Simulation summary

When Sc5Pd4Si6 in Immm is calculated with r2SCAN meta-GGA, the bulk modulus is 132 GPa.
When ZrCuAuIn in F-43m is calculated with r2SCAN meta-GGA, the bulk modulus is 135 GPa.
When VMo15 in Cmmm is calculated with r2SCAN meta-GGA, the bulk modulus is 269 GPa.
When Sr2AgAu4Ga3 in P-4m2 is calculated with r2SCAN meta-GGA, the bulk modulus is 76 GPa.
We ran r2SCAN meta-GGA on Sr2Ir2Si2B in C2/m and found that its bulk modulus is 69 GPa.
When SrO2 in I4/mmm is calculated with r2SCAN meta-GGA, the bulk modulus is 87 GPa.
When Tl4HfTe4 in R-3 is calculated with r2SCAN+rVV10, the bulk modulus is 28 GPa.
When Y3V2N6 in I4/mmm is calculated with r2SCAN meta-GGA, the bulk modulus is 191 GPa.
We ran r2SCAN meta-GGA on Ta2Ni21B6 in Fm-3m and found that its bulk modulus is 262 GPa.
When tetragonal LaOF in P4/nmm is calculated with r2SCAN meta-GGA, the bulk modulus is 114 GPa.
We ran r2SCAN+U on double perovskite Ba2CoMoO6 and found that its bulk modulus is 140 GPa.
When Mg2Al3VS8 in R-3m is calculated with r2SCAN meta-GGA, the bulk modulus is 87 GPa.